First-principles data

## InGaSeTe, sheet, two layers, turned 180°, Te over Se
HSEsol results
computed smallest direct gap: 1.858 eV

## cadmium(II) iodide (CdI₂), two-dimensional structure
HSE06@PBE results
computed smallest direct gap: 3.543 eV

## indium monosulfide (InS), two-dimensional structure, untwisted bilayer, S facing a hollow of the other layer
HSE06 results
computed smallest direct gap: 2.259 eV

## BiInSeTe₂, two-dimensional structure, bilayer, one layer rotated by 180°, Te directly above In
PBE+D3(BJ) results
computed smallest direct gap: 0.553 eV

## Sc₂SeTe₂, two-dimensional structure, two monolayers in the same orientation, tellurium above scandium
HSE03 results
computed smallest direct gap: 1.756 eV

## MgI2, sheet, two layers, parallel, I over a deeper I
HSE06 results
computed smallest direct gap: 4.962 eV

## tin(IV) sulfide (SnS₂), two-dimensional structure, 180°-twisted bilayer with S directly above non-interfacial S
HSE06 results
computed smallest direct gap: 2.506 eV

## tungsten telluride (WTe₂), two-dimensional structure, untwisted bilayer, Te facing a hollow of the other layer
LDA results
computed smallest direct gap: 1.042 eV

## Ga₂TeSe, two-dimensional structure, 2L, θ = 180°, Te-over-hollow registry
HSE06 results
computed smallest direct gap: 1.683 eV

## SiSSe, two-dimensional structure, bilayer, one layer rotated by 180°, Se directly above Se
LDA results
computed smallest direct gap: 1.107 eV

## indium monotelluride (InTe), two-dimensional structure, 2L, θ = 180°, Te-over-hollow registry
PBE+D3(BJ) results
computed smallest direct gap: 1.022 eV

## Hf2N2IBr, sheet, two layers, parallel, I over Br
AM05 results
computed smallest direct gap: 1.732 eV